{"compound": "K2CoCl6", "space_group": "I4/mmm", "method": "r²SCAN+U+rVV10", "maximum on-site magnetic moment [μB]": 1.36, "Js [T]": 0.00, "magnetic energy difference ΔE = E_other − EFM (lowest-energy other order) [meV per magnetic atom]": -2}